With DFT-HSE06, we obtain for tetragonal Be2SeTe(110) surface [I-42d] (5.7 Å thick layer) an ionization potential of 6.2 eV. Calculations on the (110) surface of Hf3Ru2Pd [P4/mmm] (9.0 Å film) with DFT-HSE06 (remark: doubtful: it includes the strain energy of another functional's geometry) yield a surface energy of 2.0 J/m2. Calculations on a neutral indium vacancy defect in L21 CeCu2In (32-atom supercell) with DFT-HSE06 (remark: doubtful: the run may have ended in a false, metastable or unconverged electronic or spin state) yield a density of states within about 0.4 eV of the Fermi level of 0.480 states/eV per atom, a spin polarisation near the Fermi level of 6.57 % and a net spin moment of the cell of 6.469 μB. With DFT-HSE06, we obtain for tetragonal ScV4Ru5(110) surface [P4/mmm] (4.2 Å thick layer) a work function of 4.4 eV. Calculations on orthorhombic K4AgAu3C8 [Fmmm] with DFT-HSE06 (remark: doubtful) yield a hole mass (harmonic mean over directions) of 0.758 m_e. With DFT-r2SCAN, we obtain for cadmium at the copper position in rhombohedral Ag3CuF8 [R-3m] (substitution level 1/4) a substitution energy of -1.2 eV. With DFT (LDA), we obtain for iodine at the selenium position (site 2 of 3) in monoclinic Hg6SSe5 [C2] (substitution level 1/15) (remark: doubtful: it includes the strain energy of another functional's geometry) a substitution energy of 0.1 eV. With DFT-HSE06, we obtain for scandium at the zirconium position in hexagonal Zr3O [P6322] (substitution level 1/18) a density of states within about 0.4 eV of the Fermi level of 0.469 states/eV per atom.